DFT results

1. orthorhombic Sr2PdCuGa4(010) slab (Amm2), top layer Sr2PdCuGa4, then Sr2PdCuGa4: r2SCAN work function 3.91 eV
2. rhombohedral PdTe(10-11) slab (R3m), top layer Te, then Pd: r2SCAN work function 4.90 eV
3. tetragonal Co9Si4B2(001) slab (I-42m), top layer B (out of CoB2), then 2 Si: r2SCAN work function 4.92 eV
4. hexagonal Zr5Pb3Se(10-10) slab (P6_3/mcm), top layer Pb, then Zr: r2SCAN work function 4.32 eV